DFT results

ordered Sr0.5Ca0.5HfO3 (Pmc2_1)
functional: HSE06
calculated minimum vertical gap between the valence and conduction bands: 6.01 eV
calculated E_gap with SO coupling: 5.92 eV
calculated direct gap E_g,dir with spin-orbit coupling included: 5.92 eV

K2SnP2O7 (P21/c)
functional: HSE06
calculated minimum vertical gap between the valence and conduction bands: 5.39 eV
calculated E_gap with SO coupling: 5.31 eV
calculated direct gap E_g,dir with spin-orbit coupling included: 5.37 eV

LiPoO2Br (P2_1/m)
functional: r2SCAN
calculated minimum vertical gap between the valence and conduction bands: 3.78 eV
calculated E_gap with SO coupling: 2.96 eV

Cs2PtHgH6 (P-3m1)
functional: HSE06
calculated minimum vertical gap between the valence and conduction bands: 3.29 eV
calculated E_gap with SO coupling: 3.15 eV
calculated direct gap E_g,dir with spin-orbit coupling included: 3.18 eV